DFT results

| Formula | Space group | Case | Method | Remark | Result |
|---|---|---|---|---|---|
| AgCuHgSiS4 | I-4 | - | r2SCAN50 | - | theoretical band gap 4.2 eV |
| SrSiVBiO8 | P3 | - | GGA-PBEsol | - | a 5.121 angstrom; c 6.968 angstrom; theoretical density 5.284 g cm⁻³; average nearest-neighbor distance ⟨d_NN⟩ 1.852 angstrom |
| Pb3SrTa2Se9 | P-3m1 | - | GW (G0W0 from r2SCAN) | - | theoretical band gap 0.7 eV |
| Pt5Sn2 | P4/mmm | under uniaxial strain of +1% in the [110] direction | PET-OMat-S (machine-learned potential) | - | strain energy 0.967 meV atom⁻¹; σ_uniaxial (tensile > 0) 1.637 GPa |
| Ca3Fe2O5Br2 | I4/mmm | under biaxial strain of -1.5% in the (001) plane | r2SCAN+D3(BJ) | doubtful: the k-mesh, or the interpolation on it, may be too coarse | magnetic moment 0.7 Bohr magnetons per atom |
| Ba3CrN3 | Cmcm | - | MACE-MPA-0 (machine-learned potential) | - | volume 22 Å³ per atom |
| CsK2TlCl4 | P2/m | - | WC | - | m_h* (harmonic average over directions) 1.742 mₑ |
| C12H12Cl4N2Ni | P-1 | - | PET-OMat-S+D3(BJ) (machine-learned potential) | - | lowest optical phonon frequency at Γ (imaginary shown as negative) 68.34 cm-1 |
| VPt2Se3Te3 | Cm | - | HSE | - | magnetic moment 0.2 Bohr magnetons per atom |
| Zr3Ti3Sn2Pb | P-62m | - | LDA | - | density of electronic states g(E) within roughly 0.2 eV on either side of the Fermi level 0.692 states/eV per atom |
| TiAg | Pm-3m | with the lattice vectors of TiRu | HSE | - | theoretical band gap 0.0 eV |
| Mo2Au | I4/mmm | - | r²SCAN | - | E_form 0.3 eV atom⁻¹ |
| InAl3SbAs3 | P1 | - | r²SCAN | - | shear sound speed (polycrystalline) 2.906 km s⁻¹; Θ_D (elastic) 325.8 K |
| Mg4Sn2S3Te3 | P3m1 | - | r²SCAN | - | theoretical band gap 0.2 eV |
| Mn2SnAl | P4/mmm | - | HSE | doubtful: it includes the strain energy of another functional's geometry | E_form 0.3 eV atom⁻¹ |
| C30H20 | P-1 | external pressure of 1 GPa | r2SCAN+D3(BJ) | - | theoretical band gap 1.5 eV |